When In2GaAl2BAs6 (space group P1) (P1 order with 55% unlike pairs) is calculated with PBE0 (remark: doubtful: it includes the strain energy of another functional's geometry), the energy relative to the Cm ordering with 30% unlike pairs is -0.207 meV/atom.